Relaxed structures from a DFT study of Ta(NH3)Cp adsorbed on N-terminated ε-TaN(10-11)

They can include metastable forms and reference structures, such as a clean host or a free molecule. Learned potentials proposed many of the starting structures, and made any amorphous part.

A slab (C5H8N49Ta49), relaxed in rev-vdW-DF2 with the first 56 atoms held:
111
Lattice="10.7408 0 0 0 10.4199 0 0 0 27.5" pbc="T T F"
N 3.712 1.023 6
N 9.083 3.628 6
N 3.712 6.233 6
N 9.083 8.838 6
Ta 5.541 0 6.553
Ta 0.17 2.605 6.553
Ta 5.541 5.21 6.553
Ta 0.17 7.815 6.553
Ta 2.224 0 6.961
N 7.594 0.559 6.961
Ta 7.594 2.605 6.961
N 2.224 3.164 6.961
Ta 2.224 5.21 6.961
N 7.594 5.769 6.961
Ta 7.594 7.815 6.961
N 2.224 8.374 6.961
Ta 9.648 0 7.369
Ta 4.277 2.605 7.369
Ta 9.648 5.21 7.369
Ta 4.277 7.815 7.369
N 0.735 1.023 7.922
N 6.106 3.628 7.922
N 0.735 6.233 7.922
N 6.106 8.838 7.922
N 5.292 1.023 8.447
N 10.662 3.628 8.447
N 5.292 6.233 8.447
N 10.662 8.838 8.447
Ta 7.12 0 9
Ta 1.75 2.605 9
Ta 7.12 5.21 9
Ta 1.75 7.815 9
Ta 3.803 0 9.408
N 9.174 0.559 9.408
Ta 9.174 2.605 9.408
N 3.803 3.164 9.408
Ta 3.803 5.21 9.408
N 9.174 5.769 9.408
Ta 9.174 7.815 9.408
N 3.803 8.374 9.408
Ta 0.486 0 9.816
Ta 5.857 2.605 9.816
Ta 0.486 5.21 9.816
Ta 5.857 7.815 9.816
N 2.315 1.023 10.369
N 7.685 3.628 10.369
N 2.315 6.233 10.369
N 7.685 8.838 10.369
N 6.872 1.023 10.894
N 1.501 3.628 10.894
N 6.872 6.233 10.894
N 1.501 8.838 10.894
Ta 8.7 0 11.447
Ta 3.33 2.605 11.447
Ta 8.7 5.21 11.447
Ta 3.33 7.815 11.447
N 0.014 0.557 11.846
Ta 0.011 2.599 11.856
N 5.392 3.163 11.853
Ta 5.388 5.202 11.851
N 0.008 5.753 11.857
Ta 0.026 7.792 11.851
N 5.384 8.374 11.864
Ta 5.396 10.416 11.864
Ta 7.445 2.597 12.279
Ta 2.062 5.214 12.254
Ta 7.441 7.813 12.274
Ta 2.068 10.418 12.27
N 3.897 1.031 12.798
N 9.255 3.626 12.806
N 3.905 6.241 12.792
N 9.284 8.826 12.787
N 8.432 0.979 13.327
N 3.033 3.621 13.307
N 8.411 6.203 13.333
N 3.058 8.826 13.353
Ta 4.924 2.657 13.904
Ta 10.348 5.193 13.941
Ta 4.986 7.84 13.948
Ta 10.375 10.398 13.909
Ta 6.891 0.007 14.306
N 1.643 0.578 14.343
Ta 1.499 2.599 14.277
Ta 6.864 5.232 14.296
N 1.621 5.79 14.313
Ta 1.509 7.803 14.268
N 7.032 8.399 14.35
N 6.958 3.201 14.352
Ta 3.74 0.071 14.597
Ta 3.698 5.247 14.573
Ta 9.111 7.828 14.59
Ta 9.069 2.529 14.67
N 0.024 3.568 15.154
N 5.362 6.179 15.188
N 0.01 8.787 15.164
N 5.355 1.066 15.328
Ta 6.809 2.2 16.309
H 9.885 1.678 16.624
H 4.2 3.28 16.665
H 8.261 10.013 17.004
C 8.874 1.773 17.082
H 5.221 4.513 17.068
N 5.062 3.504 17.199
C 8.044 0.596 17.362
C 8.441 2.818 17.995
H 8.865 3.817 18.049
H 4.891 3.333 18.197
C 7.093 0.963 18.366
C 7.341 2.318 18.724
H 6.325 0.319 18.787
H 6.759 2.893 19.444

A slab (C5H8N49Ta49), relaxed in rev-vdW-DF2 with the first 56 atoms held:
111
Lattice="10.7408 0 0 0 10.4199 0 0 0 27.5" pbc="T T F"
N 3.712 1.023 6
N 9.083 3.628 6
N 3.712 6.233 6
N 9.083 8.838 6
Ta 5.541 0 6.553
Ta 0.17 2.605 6.553
Ta 5.541 5.21 6.553
Ta 0.17 7.815 6.553
Ta 2.224 0 6.961
N 7.594 0.559 6.961
Ta 7.594 2.605 6.961
N 2.224 3.164 6.961
Ta 2.224 5.21 6.961
N 7.594 5.769 6.961
Ta 7.594 7.815 6.961
N 2.224 8.374 6.961
Ta 9.648 0 7.369
Ta 4.277 2.605 7.369
Ta 9.648 5.21 7.369
Ta 4.277 7.815 7.369
N 0.735 1.023 7.922
N 6.106 3.628 7.922
N 0.735 6.233 7.922
N 6.106 8.838 7.922
N 5.292 1.023 8.447
N 10.662 3.628 8.447
N 5.292 6.233 8.447
N 10.662 8.838 8.447
Ta 7.12 0 9
Ta 1.75 2.605 9
Ta 7.12 5.21 9
Ta 1.75 7.815 9
Ta 3.803 0 9.408
N 9.174 0.559 9.408
Ta 9.174 2.605 9.408
N 3.803 3.164 9.408
Ta 3.803 5.21 9.408
N 9.174 5.769 9.408
Ta 9.174 7.815 9.408
N 3.803 8.374 9.408
Ta 0.486 0 9.816
Ta 5.857 2.605 9.816
Ta 0.486 5.21 9.816
Ta 5.857 7.815 9.816
N 2.315 1.023 10.369
N 7.685 3.628 10.369
N 2.315 6.233 10.369
N 7.685 8.838 10.369
N 6.872 1.023 10.894
N 1.501 3.628 10.894
N 6.872 6.233 10.894
N 1.501 8.838 10.894
Ta 8.7 0 11.447
Ta 3.33 2.605 11.447
Ta 8.7 5.21 11.447
Ta 3.33 7.815 11.447
N 0.015 0.557 11.848
N 5.386 3.166 11.849
Ta 5.384 5.202 11.846
Ta 0.011 2.599 11.86
N 0.01 5.75 11.864
Ta 0.027 7.789 11.85
N 5.384 8.372 11.858
Ta 5.394 10.414 11.857
Ta 7.438 2.597 12.278
Ta 2.06 5.21 12.269
Ta 7.444 7.818 12.265
Ta 2.069 10.417 12.269
N 3.903 1.033 12.795
N 9.25 3.624 12.815
N 3.899 6.236 12.804
N 9.287 8.826 12.785
N 8.437 0.982 13.325
N 3.022 3.614 13.34
N 8.418 6.213 13.311
N 3.054 8.826 13.349
Ta 4.911 2.672 13.908
Ta 10.338 5.185 13.95
Ta 4.982 7.847 13.94
Ta 10.375 10.393 13.917
Ta 6.865 5.24 14.228
Ta 6.9 0.001 14.268
N 1.647 0.57 14.334
Ta 1.471 2.582 14.284
N 6.962 3.2 14.336
N 1.619 5.784 14.324
Ta 1.512 7.797 14.274
N 7.031 8.397 14.33
Ta 3.755 0.058 14.583
Ta 3.714 5.241 14.597
Ta 9.111 7.818 14.588
Ta 9.044 2.532 14.681
N 10.725 3.538 15.179
N 5.391 6.205 15.162
N 0.011 8.775 15.164
N 5.391 1.093 15.263
Ta 6.746 2.239 16.328
H 6.176 5.136 16.749
H 7.619 9.692 16.808
H 7.768 4.87 17.101
N 6.828 4.45 17.178
C 7.468 0.211 17.343
H 9.533 1.114 17.306
C 8.489 1.19 17.608
H 5.332 0.072 18.005
C 6.282 0.597 18.034
H 6.587 4.408 18.173
C 7.918 2.149 18.483
C 6.551 1.812 18.715
H 8.439 3.029 18.855
H 5.84 2.364 19.325

A slab (C5H8N49Ta49), relaxed in rev-vdW-DF2 with the first 56 atoms held:
111
Lattice="10.7408 0 0 0 10.4199 0 0 0 27.5" pbc="T T F"
N 3.712 1.023 6
N 9.083 3.628 6
N 3.712 6.233 6
N 9.083 8.838 6
Ta 5.541 0 6.553
Ta 0.17 2.605 6.553
Ta 5.541 5.21 6.553
Ta 0.17 7.815 6.553
Ta 2.224 0 6.961
N 7.594 0.559 6.961
Ta 7.594 2.605 6.961
N 2.224 3.164 6.961
Ta 2.224 5.21 6.961
N 7.594 5.769 6.961
Ta 7.594 7.815 6.961
N 2.224 8.374 6.961
Ta 9.648 0 7.369
Ta 4.277 2.605 7.369
Ta 9.648 5.21 7.369
Ta 4.277 7.815 7.369
N 0.735 1.023 7.922
N 6.106 3.628 7.922
N 0.735 6.233 7.922
N 6.106 8.838 7.922
N 5.292 1.023 8.447
N 10.662 3.628 8.447
N 5.292 6.233 8.447
N 10.662 8.838 8.447
Ta 7.12 0 9
Ta 1.75 2.605 9
Ta 7.12 5.21 9
Ta 1.75 7.815 9
Ta 3.803 0 9.408
N 9.174 0.559 9.408
Ta 9.174 2.605 9.408
N 3.803 3.164 9.408
Ta 3.803 5.21 9.408
N 9.174 5.769 9.408
Ta 9.174 7.815 9.408
N 3.803 8.374 9.408
Ta 0.486 0 9.816
Ta 5.857 2.605 9.816
Ta 0.486 5.21 9.816
Ta 5.857 7.815 9.816
N 2.315 1.023 10.369
N 7.685 3.628 10.369
N 2.315 6.233 10.369
N 7.685 8.838 10.369
N 6.872 1.023 10.894
N 1.501 3.628 10.894
N 6.872 6.233 10.894
N 1.501 8.838 10.894
Ta 8.7 0 11.447
Ta 3.33 2.605 11.447
Ta 8.7 5.21 11.447
Ta 3.33 7.815 11.447
N 0.021 0.569 11.811
Ta 5.386 10.416 11.844
Ta 0.013 2.603 11.861
N 5.384 3.159 11.857
Ta 5.39 5.199 11.851
N 0.011 5.761 11.871
Ta 0.02 7.803 11.867
N 5.384 8.378 11.858
Ta 7.445 2.613 12.274
Ta 2.064 5.214 12.27
Ta 7.441 7.809 12.262
Ta 2.08 10.407 12.262
N 3.916 1.024 12.796
N 9.266 3.626 12.826
N 3.902 6.232 12.791
N 9.274 8.834 12.797
N 8.412 0.999 13.306
N 3.047 3.616 13.333
N 3.025 8.795 13.349
N 8.412 6.197 13.362
Ta 10.361 0.016 13.839
Ta 4.99 2.612 13.945
Ta 10.348 5.194 13.947
Ta 4.966 7.845 13.921
Ta 1.51 2.597 14.25
N 1.641 0.583 14.311
N 6.999 3.196 14.319
Ta 6.856 5.202 14.266
N 1.625 5.824 14.325
Ta 1.452 7.847 14.318
N 6.97 8.406 14.259
Ta 6.971 0.001 14.422
Ta 3.758 0.031 14.603
Ta 3.725 5.252 14.594
Ta 9.076 2.49 14.668
Ta 9.03 7.868 14.662
N 5.371 0.989 15.19
N 0.001 3.517 15.169
N 5.367 6.193 15.16
N 10.713 8.913 15.287
Ta 9.238 10.141 16.4
H 1.142 0.42 16.605
H 7.99 7.233 16.579
H 6.218 9.301 16.645
C 8.215 8.264 16.987
C 7.212 9.341 17.098
N 0.395 0.701 17.259
H 0.365 1.727 17.251
C 9.168 8.487 18.071
H 0.664 0.394 18.198
C 7.585 10.177 18.209
H 10.031 7.862 18.287
H 7.048 0.641 18.542
C 8.762 9.649 18.782
H 9.3 10.095 19.618

A slab (C5H8N49Ta49), relaxed in rev-vdW-DF2 with the first 56 atoms held:
111
Lattice="10.7408 0 0 0 10.4199 0 0 0 27.5" pbc="T T F"
N 3.712 1.023 6
N 9.083 3.628 6
N 3.712 6.233 6
N 9.083 8.838 6
Ta 5.541 0 6.553
Ta 0.17 2.605 6.553
Ta 5.541 5.21 6.553
Ta 0.17 7.815 6.553
Ta 2.224 0 6.961
N 7.594 0.559 6.961
Ta 7.594 2.605 6.961
N 2.224 3.164 6.961
Ta 2.224 5.21 6.961
N 7.594 5.769 6.961
Ta 7.594 7.815 6.961
N 2.224 8.374 6.961
Ta 9.648 0 7.369
Ta 4.277 2.605 7.369
Ta 9.648 5.21 7.369
Ta 4.277 7.815 7.369
N 0.735 1.023 7.922
N 6.106 3.628 7.922
N 0.735 6.233 7.922
N 6.106 8.838 7.922
N 5.292 1.023 8.447
N 10.662 3.628 8.447
N 5.292 6.233 8.447
N 10.662 8.838 8.447
Ta 7.12 0 9
Ta 1.75 2.605 9
Ta 7.12 5.21 9
Ta 1.75 7.815 9
Ta 3.803 0 9.408
N 9.174 0.559 9.408
Ta 9.174 2.605 9.408
N 3.803 3.164 9.408
Ta 3.803 5.21 9.408
N 9.174 5.769 9.408
Ta 9.174 7.815 9.408
N 3.803 8.374 9.408
Ta 0.486 0 9.816
Ta 5.857 2.605 9.816
Ta 0.486 5.21 9.816
Ta 5.857 7.815 9.816
N 2.315 1.023 10.369
N 7.685 3.628 10.369
N 2.315 6.233 10.369
N 7.685 8.838 10.369
N 6.872 1.023 10.894
N 1.501 3.628 10.894
N 6.872 6.233 10.894
N 1.501 8.838 10.894
Ta 8.7 0 11.447
Ta 3.33 2.605 11.447
Ta 8.7 5.21 11.447
Ta 3.33 7.815 11.447
N 0.014 5.767 11.846
N 0.008 0.543 11.857
Ta 0.026 2.582 11.851
N 5.384 3.164 11.864
Ta 5.396 5.206 11.864
Ta 0.011 7.808 11.856
N 5.392 8.373 11.853
Ta 5.388 10.412 11.851
Ta 2.062 0.004 12.254
Ta 7.441 2.603 12.274
Ta 2.068 5.208 12.27
Ta 7.445 7.807 12.279
N 3.905 1.031 12.792
N 9.284 3.616 12.786
N 3.897 6.241 12.798
N 9.255 8.835 12.806
N 8.411 0.993 13.332
N 8.432 6.189 13.326
N 3.033 8.831 13.308
N 3.058 3.616 13.353
Ta 4.986 2.63 13.948
Ta 10.375 5.188 13.909
Ta 4.924 7.867 13.904
Ta 10.348 10.402 13.941
Ta 6.864 0.022 14.296
N 1.621 0.58 14.314
Ta 1.509 2.592 14.268
N 7.032 3.188 14.35
Ta 6.892 5.216 14.306
N 1.643 5.788 14.343
Ta 1.499 7.809 14.277
N 6.958 8.411 14.353
Ta 3.697 0.037 14.573
Ta 9.111 2.618 14.59
Ta 3.74 5.281 14.597
Ta 9.069 7.738 14.671
N 5.363 0.969 15.188
N 0.01 3.576 15.164
N 0.024 8.777 15.155
N 5.356 6.276 15.328
Ta 6.81 7.408 16.309
H 9.883 6.871 16.619
H 4.201 8.486 16.677
H 8.248 4.793 17.001
C 8.874 6.97 17.081
H 5.223 9.726 17.056
N 5.068 8.717 17.199
C 8.038 5.797 17.36
C 8.447 8.015 17.995
H 8.877 9.012 18.051
H 4.906 8.557 18.2
C 7.089 6.168 18.364
C 7.345 7.521 18.724
H 6.317 5.528 18.785
H 6.767 8.098 19.445

A slab (C5H8N49Ta49), relaxed in rev-vdW-DF2 with the first 56 atoms held:
111
Lattice="10.7408 0 0 0 10.4199 0 0 0 27.5" pbc="T T F"
N 3.712 1.023 6
N 9.083 3.628 6
N 3.712 6.233 6
N 9.083 8.838 6
Ta 5.541 0 6.553
Ta 0.17 2.605 6.553
Ta 5.541 5.21 6.553
Ta 0.17 7.815 6.553
Ta 2.224 0 6.961
N 7.594 0.559 6.961
Ta 7.594 2.605 6.961
N 2.224 3.164 6.961
Ta 2.224 5.21 6.961
N 7.594 5.769 6.961
Ta 7.594 7.815 6.961
N 2.224 8.374 6.961
Ta 9.648 0 7.369
Ta 4.277 2.605 7.369
Ta 9.648 5.21 7.369
Ta 4.277 7.815 7.369
N 0.735 1.023 7.922
N 6.106 3.628 7.922
N 0.735 6.233 7.922
N 6.106 8.838 7.922
N 5.292 1.023 8.447
N 10.662 3.628 8.447
N 5.292 6.233 8.447
N 10.662 8.838 8.447
Ta 7.12 0 9
Ta 1.75 2.605 9
Ta 7.12 5.21 9
Ta 1.75 7.815 9
Ta 3.803 0 9.408
N 9.174 0.559 9.408
Ta 9.174 2.605 9.408
N 3.803 3.164 9.408
Ta 3.803 5.21 9.408
N 9.174 5.769 9.408
Ta 9.174 7.815 9.408
N 3.803 8.374 9.408
Ta 0.486 0 9.816
Ta 5.857 2.605 9.816
Ta 0.486 5.21 9.816
Ta 5.857 7.815 9.816
N 2.315 1.023 10.369
N 7.685 3.628 10.369
N 2.315 6.233 10.369
N 7.685 8.838 10.369
N 6.872 1.023 10.894
N 1.501 3.628 10.894
N 6.872 6.233 10.894
N 1.501 8.838 10.894
Ta 8.7 0 11.447
Ta 3.33 2.605 11.447
Ta 8.7 5.21 11.447
Ta 3.33 7.815 11.447
Ta 0.026 7.79 11.848
N 0.013 0.556 11.853
Ta 0.012 2.596 11.856
N 5.39 3.168 11.852
Ta 5.388 5.202 11.855
N 0.01 5.751 11.86
N 5.381 8.37 11.855
Ta 5.391 10.414 11.855
Ta 2.066 0 12.27
Ta 7.44 2.598 12.283
Ta 2.06 5.21 12.267
Ta 7.442 7.809 12.262
N 3.902 1.034 12.792
N 9.256 3.621 12.807
N 3.895 6.234 12.804
N 9.287 8.824 12.785
N 8.443 0.982 13.33
N 3.029 3.619 13.335
N 8.406 6.205 13.317
N 3.047 8.828 13.346
Ta 4.914 2.669 13.914
Ta 10.338 5.187 13.938
Ta 4.969 7.849 13.936
Ta 10.363 10.395 13.924
Ta 6.908 10.394 14.236
N 1.644 0.572 14.334
Ta 1.491 2.584 14.284
N 6.98 3.192 14.344
Ta 6.862 5.243 14.277
N 1.616 5.785 14.322
Ta 1.509 7.796 14.272
N 7.022 8.385 14.32
Ta 3.751 0.058 14.585
Ta 3.713 5.249 14.604
Ta 9.106 7.821 14.584
Ta 9.062 2.543 14.683
N 10.738 3.541 15.173
N 5.358 6.23 15.161
N 0.012 8.771 15.163
N 5.397 1.074 15.257
Ta 6.657 2.322 16.287
H 7.314 5.518 16.658
H 6.157 10.004 17.036
C 7.192 4.572 17.192
H 9.323 3.862 17.334
H 7.756 10.323 17.327
N 6.806 0.268 17.457
C 8.272 3.703 17.56
H 5.023 4.602 17.738
C 5.997 4.129 17.821
H 6.612 0.29 18.465
C 7.728 2.742 18.451
C 6.325 2.992 18.602
H 8.298 1.951 18.933
H 5.625 2.424 19.213

A slab (C5H8N49Ta49), relaxed in rev-vdW-DF2 with the first 56 atoms held:
111
Lattice="10.7408 0 0 0 10.4199 0 0 0 27.5" pbc="T T F"
N 3.712 1.023 6
N 9.083 3.628 6
N 3.712 6.233 6
N 9.083 8.838 6
Ta 5.541 0 6.553
Ta 0.17 2.605 6.553
Ta 5.541 5.21 6.553
Ta 0.17 7.815 6.553
Ta 2.224 0 6.961
N 7.594 0.559 6.961
Ta 7.594 2.605 6.961
N 2.224 3.164 6.961
Ta 2.224 5.21 6.961
N 7.594 5.769 6.961
Ta 7.594 7.815 6.961
N 2.224 8.374 6.961
Ta 9.648 0 7.369
Ta 4.277 2.605 7.369
Ta 9.648 5.21 7.369
Ta 4.277 7.815 7.369
N 0.735 1.023 7.922
N 6.106 3.628 7.922
N 0.735 6.233 7.922
N 6.106 8.838 7.922
N 5.292 1.023 8.447
N 10.662 3.628 8.447
N 5.292 6.233 8.447
N 10.662 8.838 8.447
Ta 7.12 0 9
Ta 1.75 2.605 9
Ta 7.12 5.21 9
Ta 1.75 7.815 9
Ta 3.803 0 9.408
N 9.174 0.559 9.408
Ta 9.174 2.605 9.408
N 3.803 3.164 9.408
Ta 3.803 5.21 9.408
N 9.174 5.769 9.408
Ta 9.174 7.815 9.408
N 3.803 8.374 9.408
Ta 0.486 0 9.816
Ta 5.857 2.605 9.816
Ta 0.486 5.21 9.816
Ta 5.857 7.815 9.816
N 2.315 1.023 10.369
N 7.685 3.628 10.369
N 2.315 6.233 10.369
N 7.685 8.838 10.369
N 6.872 1.023 10.894
N 1.501 3.628 10.894
N 6.872 6.233 10.894
N 1.501 8.838 10.894
Ta 8.7 0 11.447
Ta 3.33 2.605 11.447
Ta 8.7 5.21 11.447
Ta 3.33 7.815 11.447
Ta 0.028 2.576 11.841
Ta 5.393 5.2 11.849
N 5.393 8.38 11.839
N 0.01 0.536 11.861
N 5.384 3.161 11.863
N 0 5.765 11.871
Ta 0.011 7.808 11.856
Ta 5.39 10.419 11.857
Ta 2.063 0.002 12.258
Ta 7.442 2.609 12.272
Ta 2.05 5.208 12.264
Ta 7.441 7.804 12.289
N 3.9 1.028 12.807
N 9.302 3.619 12.804
N 3.896 6.233 12.784
N 9.254 8.835 12.797
N 8.441 1.018 13.329
N 3.061 3.625 13.334
N 3.03 8.836 13.311
N 8.404 6.173 13.367
Ta 4.976 2.633 13.941
Ta 10.34 5.193 13.948
Ta 4.888 7.882 13.877
Ta 10.337 10.382 13.947
Ta 1.539 2.554 14.23
Ta 6.875 0.057 14.266
N 1.628 0.542 14.316
N 1.615 5.785 14.327
Ta 1.507 7.815 14.259
N 6.96 8.449 14.325
N 7.008 3.121 14.369
Ta 6.952 5.174 14.43
Ta 3.721 0.025 14.602
Ta 9.079 2.629 14.618
Ta 3.69 5.284 14.577
Ta 9.037 7.748 14.69
N 0.101 3.518 15.094
N 5.369 0.987 15.195
N 0.038 8.751 15.151
N 5.288 6.302 15.266
C 8.695 4.8 16.059
C 9.662 5.966 16.129
Ta 6.638 7.41 16.2
H 9.077 3.855 16.535
H 10.663 5.764 16.534
C 7.432 5.274 16.738
C 8.91 7.061 16.904
H 6.735 4.505 17.101
H 6.181 10.141 17.124
H 9.539 7.765 17.465
N 6.766 9.374 17.489
H 7.731 9.732 17.514
C 7.777 6.417 17.671
H 6.479 9.191 18.456
H 7.874 6.253 18.751
